Calculated properties

amorphous SiO2 with 4.1 OH per nm², band of the C-H stretch of CH bonded to two C and Hf (5 modes per cell) at the reacting site after the step O-H* + O-Hf(C5H5)(NMe2)2* → (O)2Hf(C5H5)(NMe2)* + HNMe2 (earlier: HfCp(NMe2)3 binds at O-H and loses NMe2 as HNMe2), 1.5 nm² cell by PBEsol (remark: such values missed their lab check in r2SCAN+rVV10; one small patch, and a learned potential made the glass; the product may have lower forms) → mean harmonic wavenumber weighted by IR intensity 3140 1/cm